PBE+D3(BJ) gives W3ReS8 (space group Pmm2) (-1.2% uniaxial strain along [001]) a density of states within about 0.4 eV of the Fermi level of 0.228 states/eV per atom, an energy relative to the unstrained cell of 1.586 meV/atom and a uniaxial stress, positive in tension of -2.478 GPa.
optB88-vdW gives NbTaLi$_2$As$_2$Cl$_2$ (space group P$\bar{6}$m2) a density of states within about 0.4 eV of the Fermi level of 0.639 states/eV per atom.
AM05 gives V10Pb3Si3 (space group P-62m) a density of states within about 0.4 eV of the Fermi level of 0.874 states/eV per atom.
DFT-PBEsol gives ZrHf$_5$N$_6$ (space group P2/m) a density of states within about 0.4 eV of the Fermi level of 0.291 states/eV per atom.
r2SCAN+rVV10 gives NbTi$_2$HfSi$_8$ (space group Amm2) (under biaxial strain of +4.5% in the (001) plane) a density of states within about 0.4 eV of the Fermi level of 0.338 states/eV per atom.
DFT-PBE predicts that MnCuSeTe (space group Cm) has a density of states within about 0.4 eV of the Fermi level of 0.330 states/eV per atom and a largest spin moment on one atom of 4.089 μB.
MS2 predicts that Ni$_2$CoRuSi$_8$ (space group P2/m) has a density of states within about 0.4 eV of the Fermi level of 0.260 states/eV per atom.
DFT (LDA) predicts that V$_3$MoO$_8$ (space group Cm) (at a pressure of 3 GPa) has a density of states within about 0.4 eV of the Fermi level of 0.423 states/eV per atom.
PW91 predicts that Sb$_2$PCl (space group P3m1) (at a pressure of 3 GPa) (remark: doubtful) has a density of states within about 0.4 eV of the Fermi level of 0.327 states/eV per atom.
DFT-r2SCAN gives TaWS4 (space group P-3m1) (+2.4% biaxial strain in the (0001) plane) (remark: doubtful) a density of states within about 0.4 eV of the Fermi level of 0.314 states/eV per atom.
RPBE gives GeSi2C2Sn (space group P3m1) (+1.6% uniaxial strain along [11-20]) a density of states within about 0.4 eV of the Fermi level of 0.125 states/eV per atom.
DFT-PBEsol predicts that NiCo$_4$Si$_{10}$ (space group Immm) (at a pressure of 2 GPa) has a density of states within about 0.4 eV of the Fermi level of 0.287 states/eV per atom.